Simulation summary

crystal & symmetry & system & functional & result & lab value \\
\hline
K2CdZrO4 & I-4 & - & GW (G₀W₀@HSE06) & theoretical Eg^dir 5.390 eV & - \\
Y2O2BrI & P4mm & shear strain of +2.25% between the [110] and [001] directions & DFT (LDA) & theoretical Eg^dir 3.498 eV & - \\
BiCu2CsCl6 & R-3 & - & DFT (LDA) & theoretical Eg^dir 1.972 eV & - \\
As2Se3 (diarsenic triselenide) & P-3m1 & under biaxial strain of +1.6% in the (0001) plane & HSE06+D3 & theoretical Eg^dir 0.968 eV; E_strain 4.704 meV per atom; half-trace of the in-plane stress tensor (compression negative) 2.035 GPa & unstrained As2Se3 (phase not stated): smallest direct gap = 2.2 eV (single crystal, optical absorption and photoconduction) \\
Ga5AlPAs5 & P3m1 & - & HISS+SOC & theoretical Eg^dir 1.689 eV & - \\
Sn3CdZnO8 & Cm & +1% [010] uniaxial strain & DFT-HSE06 & theoretical Eg^dir 2.976 eV & - \\
LiSr2AgO4 & P4/mmm & +3% uniaxial strain along [001] & r²SCAN+rVV10 & theoretical Eg^dir 1.109 eV & - \\
Al4NP2As & P-4m2 & - & r²SCAN+rVV10 & theoretical Eg^dir 1.299 eV & - \\
BaZnO2 (barium zinc oxide) & P3121 & - & HISS & theoretical Eg^dir 4.724 eV & - \\
K2GeH6 & Fm-3m & constrained to the K2SiH6 lattice & mBEEF & theoretical Eg^dir 2.099 eV & - \\
PbTiO3 (lead(II) titanate) & R3m & - & DFT-r2SCAN & theoretical Eg^dir 2.733 eV & - \\
Mg5SSeTe3 & R3m & +0.8% [0001] uniaxial strain & DFT-HSE06 & theoretical Eg^dir 2.472 eV & - \\
orthorhombic bismuth metasilicate & Cmc21 & -2% [100] uniaxial strain & DD-r²SCANH & theoretical Eg^dir 4.678 eV & - \\
CaBa2Se3 & P-3m1 & constrained to the Ba2CaTe3 lattice & DFT (LDA) & theoretical Eg^dir 2.179 eV & - \\
CdAs2 & I4122 & -0.75% uniaxial strain along [110] & DFT-HSE06 & theoretical Eg^dir 1.482 eV; E_strain 0.313 meV per atom; uniaxial stress (tension positive) -0.509 GPa & - \\
TiGe3O8 & C2/m & on the lattice of SnGe3O8 & rVV10 & theoretical Eg^dir 1.761 eV & - \\